First-principles data

When orthorhombic IrSi [#62] is calculated with PBEsol on rescaled r2SCAN geometries (remark: not checked against measurements), the bulk ballistic G/A along [010] (T = 300 K) is 0.693 ×10¹⁵ S/m².
We ran HSE06 hybrid DFT on C on O's site in α-quartz SiO2 [P3221] (charge 0, spin 1, about C1 symmetry, nucleus: O with 2 Si at 1.61 to 1.62 Å, 2.78 Å from the atom with the most spin) and found that its ¹⁷O isotropic hyperfine coupling constant is -7.95 MHz, its b(¹⁷O) in A∥ = a + 2b is -2.73 MHz, its quadrupolar coupling constant χ of oxygen-17 is -5.18 MHz, its η_EFG is 0.22, its N↑ − N↓ in the atom's Voronoi cell is 0.036 electrons and its N_s↑ − N_s↓ in the atom's PAW sphere is 0.002 electrons.